* MoGe2, (001) film, about 12 Å thick: PBEsol electronic density of states near the Fermi level (within about 0.2 eV) 0.662 states/eV per atom
* ordered Hg0.25Cd0.5Zn0.25O(11-20) slab (space group P3m1, No. 156), 5.2 Å slab: vdW-DF2 (remark: doubtful: it includes the strain energy of another functional's geometry) E_surf 0.85 J m⁻²
* nitratine (sodium nitrate), germanium dopant on a nitrogen site (Ge_N), 25% Ge doping: PBEsol total magnetization of the cell 1 μB, largest single-site spin moment (m_max) 0.274 μB
* Zr2NiP (space group P21/m), (010) surface, 7.3 Å film: PBE E_surf 1.97 J m⁻²
* PbSnSSe (space group R3m, No. 160): PET-OMAD-S (machine-learned potential) (remark: without LO-TO splitting) maximum zone-center phonon frequency (no LO-TO splitting) 183 cm-1
* yttrium(III) bromide (space group C2/m, No. 12), nanosheet, layer count 2: PBE+D3(BJ) ionization energy 7.41 eV
* ordered Mg0.75Zn0.25S (space group Pm-3m, No. 221), neutral vacant sulfur site (Va_S) (next to 6 Mg), 32-atom supercell, referenced to the pure elements: PBE E_f 3.61 eV
* ordered W0.25Mo0.75S2 (space group Pmm2, No. 25), neutral tungsten antisite on the molybdenum site (W_Mo) (site 1 of 3), simulation box of 24 atoms: PBE+D3(BJ) mean outward NN displacement Δr around the defect 0.002 Å, maximum atomic displacement in the host lattice 0.005 Å